First-principles data

Calculations on CsKAg2ZrS4 in No. 3 with DFT-PBEsol yield a lowest optical phonon at the zone centre (negative if imaginary) of 26.03 cm⁻¹, a mean electronic relative permittivity of 4.923 and a long-wavelength refractive index (mean over directions) of 2.219.

With DFT-PBEsol, we obtain for cesium tin hydride (CsSnH) in No. 11 a lowest optical phonon at the zone centre (negative if imaginary) of 48.83 cm⁻¹.

With DFT-PBEsol, we obtain for ferroelectric orthorhombic hafnia a lowest optical phonon at the zone centre (negative if imaginary) of 120.0 cm⁻¹, a mean lattice thermal conductivity at 300 K of 11.69 W/(m K) and a mean lattice thermal conductivity at 300 K with a single isotope of each element of 11.73 W/(m K). Experimentally, HfO2 (monoclinic, P21/c) has a thermal conductivity of 1.67 W/(m K) (311 K).

With DFT (r2SCAN), we obtain for InGa3P2Sb2 in No. 160 (shear strain of +1.5% between the [11-20] and [1-100] directions) a lowest optical phonon at the zone centre (negative if imaginary) of 31.66 cm⁻¹.

With DFT-PBEsol, we obtain for Ti3Mo3Ge2Si in No. 189 a lowest optical phonon at the zone centre (negative if imaginary) of 128.6 cm⁻¹.

Calculations on selenium in No. 67 with r2SCAN+D3(BJ) yield a lowest optical phonon at the zone centre (negative if imaginary) of 41.02 cm⁻¹.

With rVV10, we obtain for tin disulfide in No. 166 a lowest optical phonon at the zone centre (negative if imaginary) of 24.89 cm⁻¹.

Calculations on yttrium germanide (YGe3) in No. 63 (biaxially strained by +0.8% in the (010) plane) with DFT (r2SCAN) yield a lowest optical phonon at the zone centre (negative if imaginary) of 46.43 cm⁻¹.